Computed values

Ni2Al3 in P-3m1, 0.2 at.% excess Ni / RPBE + transition-state theory with r2SCAN vibrations (remark: the same calculation in r2SCAN missed its lab check on diffusion in compounds; leaves out a mechanism that could be faster; a lower path may exist) / Arrhenius activation energy at 300 °C of the net-transport (not tracer) diffusivity of Al (along c): 3.15 eV / log10 of the net-transport (not tracer) diffusivity of Al in cm²/s at 100 °C (along c): -44.4 / log10 of the net-transport (not tracer) diffusivity of Al in cm²/s at 300 °C (along c): -29.6 / log10 of the net-transport (not tracer) diffusivity of Al in cm²/s at 400 °C (along c): -25.5